DFT results

With r²SCAN, we obtain for Co$_{4}$PdAl$_{5}$ in #123 a ⟨q$_{Bader}$⟩(Co) of -2.04 e, a ⟨q$_{Bader}$⟩(Pd) of -1.64 e and a ⟨q$_{Bader}$⟩(Al) of 1.96 e.
With r²SCAN+U+rVV10, we obtain for Rb$_{3}$Mo$_{2}$Br$_{9}$ in #194 a ⟨q$_{Bader}$⟩(Rb) of 0.87 e, a ⟨q$_{Bader}$⟩(Mo) of 1.50 e and a ⟨q$_{Bader}$⟩(Br) of -0.62 e.
Calculations on CaRuCu in Imma with r²SCAN yield a ⟨q$_{Bader}$⟩(Ca) of 1.30 e, a ⟨q$_{Bader}$⟩(Ru) of -0.87 e and a ⟨q$_{Bader}$⟩(Cu) of -0.43 e.
Calculations on sodium astatide (NaAt) in #225 with r²SCAN+rVV10 yield a ⟨q$_{Bader}$⟩(Na) of 0.86 e and a ⟨q$_{Bader}$⟩(At) of -0.86 e.
Calculations on Li$_{2}$BaGeTeSe$_{3}$ in #8 with r²SCAN+rVV10 yield a ⟨q$_{Bader}$⟩(Li) of 0.89 e, a ⟨q$_{Bader}$⟩(Ba) of 1.46 e, a ⟨q$_{Bader}$⟩(Ge) of 0.93 e, a ⟨q$_{Bader}$⟩(Te) of -0.93 e and a ⟨q$_{Bader}$⟩(Se) of -1.08 e.
With r²SCAN, we obtain for CaFeCoC2 in I-4m2 a ⟨q$_{Bader}$⟩(Ca) of 1.42 e, a ⟨q$_{Bader}$⟩(Fe) of 0.60 e, a ⟨q$_{Bader}$⟩(Co) of 0.41 e and a ⟨q$_{Bader}$⟩(C) of -1.21 e.
Calculations on MgPtTaO$_{6}$ in #102 with r²SCAN yield a ⟨q$_{Bader}$⟩(Mg) of 1.77 e, a ⟨q$_{Bader}$⟩(Pt) of 1.90 e, a ⟨q$_{Bader}$⟩(Ta) of 3.03 e and a ⟨q$_{Bader}$⟩(O) of -1.12 e.
Calculations on Sn3B3O7F in Pna21 with r²SCAN yield a ⟨q$_{Bader}$⟩(Sn) of 1.46 e, a ⟨q$_{Bader}$⟩(B) of 2.43 e, a ⟨q$_{Bader}$⟩(O) of -1.55 e and a ⟨q$_{Bader}$⟩(F) of -0.79 e.
Calculations on NbAu$_{3}$Zn$_{2}$ in #123 with r²SCAN yield a ⟨q$_{Bader}$⟩(Nb) of 1.14 e, a ⟨q$_{Bader}$⟩(Au) of -0.76 e and a ⟨q$_{Bader}$⟩(Zn) of 0.57 e.
With r²SCAN, we obtain for Ti$_{2}$RuGa$_{2}$ in #127 a ⟨q$_{Bader}$⟩(Ti) of 1.35 e, a ⟨q$_{Bader}$⟩(Ru) of -0.99 e and a ⟨q$_{Bader}$⟩(Ga) of -0.86 e.
Calculations on Zr2PdPt5 in Pbam with r²SCAN yield a ⟨q$_{Bader}$⟩(Zr) of 1.95 e, a ⟨q$_{Bader}$⟩(Pd) of -0.35 e and a ⟨q$_{Bader}$⟩(Pt) of -0.71 e.
Calculations on NaICl$_{6}$ in #15 with r²SCAN+rVV10 yield a ⟨q$_{Bader}$⟩(Na) of 0.90 e, a ⟨q$_{Bader}$⟩(I) of 1.79 e and a ⟨q$_{Bader}$⟩(Cl) of -0.45 e.
Calculations on C$_{18}$H$_{26}$K$_{2}$N$_{2}$O$_{4}$S$_{4}$ in #2 with r²SCAN+rVV10 yield a ⟨q$_{Bader}$⟩(K) of 0.86 e, a ⟨q$_{Bader}$⟩(C) of 0.05 e, a ⟨q$_{Bader}$⟩(O) of -1.25 e, a ⟨q$_{Bader}$⟩(N) of -1.24 e, a ⟨q$_{Bader}$⟩(H) of 0.22 e and a ⟨q$_{Bader}$⟩(S) of -0.24 e.
Calculations on Ba$_{4}$Al$_{3}$Si$_{5}$ in #187 with r²SCAN yield a ⟨q$_{Bader}$⟩(Ba) of 1.16 e, a ⟨q$_{Bader}$⟩(Al) of 1.21 e and a ⟨q$_{Bader}$⟩(Si) of -1.65 e.
Calculations on Ti$_{6}$C$_{3}$O$_{2}$ in #12 with r²SCAN yield a ⟨q$_{Bader}$⟩(Ti) of 1.52 e, a ⟨q$_{Bader}$⟩(C) of -2.05 e and a ⟨q$_{Bader}$⟩(O) of -1.49 e.
Calculations on Rb$_{2}$Fe$_{2}$O(AsO$_{4}$)$_{2}$ in #62 with r²SCAN+U yield a ⟨q$_{Bader}$⟩(Rb) of 0.89 e, a ⟨q$_{Bader}$⟩(Fe) of 1.97 e, a ⟨q$_{Bader}$⟩(As) of 2.80 e and a ⟨q$_{Bader}$⟩(O) of -1.26 e.
Calculations on Rh$_{2}$IrO$_{6}$ in #58 with r²SCAN yield a ⟨q$_{Bader}$⟩(Rh) of 1.59 e, a ⟨q$_{Bader}$⟩(Ir) of 1.96 e and a ⟨q$_{Bader}$⟩(O) of -0.86 e.
Calculations on U$_{2}$Pu$_{3}$O$_{10}$ in #12 with r²SCAN+U yield a ⟨q$_{Bader}$⟩(U) of 2.69 e, a ⟨q$_{Bader}$⟩(Pu) of 2.47 e and a ⟨q$_{Bader}$⟩(O) of -1.28 e.
Calculations on MgZrZn$_{3}$ in #63 with r²SCAN yield a ⟨q$_{Bader}$⟩(Mg) of 1.48 e, a ⟨q$_{Bader}$⟩(Zr) of 1.34 e and a ⟨q$_{Bader}$⟩(Zn) of -0.94 e.
Calculations on K3MgIr2O9 in P63/mmc with r²SCAN yield a ⟨q$_{Bader}$⟩(K) of 0.87 e, a ⟨q$_{Bader}$⟩(Mg) of 1.78 e, a ⟨q$_{Bader}$⟩(Ir) of 2.28 e and a ⟨q$_{Bader}$⟩(O) of -0.99 e.
Calculations on Cs4Ce3YS8 in R-3m with r²SCAN+rVV10 yield a ⟨q$_{Bader}$⟩(Cs) of 0.79 e, a ⟨q$_{Bader}$⟩(Ce) of 1.89 e, a ⟨q$_{Bader}$⟩(Y) of 2.05 e and a ⟨q$_{Bader}$⟩(S) of -1.36 e.
Calculations on Sc$_{6}$PdAs$_{2}$S$_{3}$ in #12 with r²SCAN yield a ⟨q$_{Bader}$⟩(Sc) of 1.65 e, a ⟨q$_{Bader}$⟩(Pd) of -1.67 e, a ⟨q$_{Bader}$⟩(As) of -1.77 e and a ⟨q$_{Bader}$⟩(S) of -1.56 e.
With r²SCAN+rVV10, we obtain for C$_{16}$H$_{22}$N$_{10}$O$_{10}$ in #2 a ⟨q$_{Bader}$⟩(C) of 0.28 e, a ⟨q$_{Bader}$⟩(H) of 0.11 e, a ⟨q$_{Bader}$⟩(O) of -0.53 e and a ⟨q$_{Bader}$⟩(N) of -0.15 e.
Calculations on TiPd$_{5}$Sb in #123 with r²SCAN yield a ⟨q$_{Bader}$⟩(Ti) of 1.60 e, a ⟨q$_{Bader}$⟩(Pd) of -0.41 e and a ⟨q$_{Bader}$⟩(Sb) of 0.46 e.
Calculations on Co$_{2}$Ir in #12 with r²SCAN yield a ⟨q$_{Bader}$⟩(Co) of 0.34 e and a ⟨q$_{Bader}$⟩(Ir) of -0.68 e.
Calculations on Ti4MoTe4 in I4/m with r²SCAN yield a ⟨q$_{Bader}$⟩(Ti) of 1.16 e, a ⟨q$_{Bader}$⟩(Mo) of -0.51 e and a ⟨q$_{Bader}$⟩(Te) of -1.03 e.
Calculations on Au$_{4}$SnP$_{10}$ in #160 with r²SCAN yield a ⟨q$_{Bader}$⟩(Au) of -0.20 e, a ⟨q$_{Bader}$⟩(Sn) of 0.96 e and a ⟨q$_{Bader}$⟩(P) of -0.01 e.
Calculations on Heusler Rh2CuSn in Fm-3m with r²SCAN yield a ⟨q$_{Bader}$⟩(Rh) of -0.52 e, a ⟨q$_{Bader}$⟩(Cu) of 0.22 e and a ⟨q$_{Bader}$⟩(Sn) of 0.83 e.
With r²SCAN+U, we obtain for Na3FeO3 in P21/c a ⟨q$_{Bader}$⟩(Na) of 0.86 e, a ⟨q$_{Bader}$⟩(Fe) of 1.69 e and a ⟨q$_{Bader}$⟩(O) of -1.42 e.
Calculations on CaSnGeCl$_{6}$ in #102 with r²SCAN+rVV10 yield a ⟨q$_{Bader}$⟩(Ca) of 1.60 e, a ⟨q$_{Bader}$⟩(Sn) of 1.38 e, a ⟨q$_{Bader}$⟩(Ge) of 1.22 e and a ⟨q$_{Bader}$⟩(Cl) of -0.70 e.
With r²SCAN+U, we obtain for PuNb2O8 (plutonium niobium oxide) in C2/m a ⟨q$_{Bader}$⟩(Pu) of 2.82 e, a ⟨q$_{Bader}$⟩(Nb) of 2.82 e and a ⟨q$_{Bader}$⟩(O) of -1.06 e.
With r²SCAN, we obtain for RbPO3 in Cmcm a ⟨q$_{Bader}$⟩(Rb) of 0.91 e, a ⟨q$_{Bader}$⟩(P) of 3.88 e and a ⟨q$_{Bader}$⟩(O) of -1.60 e.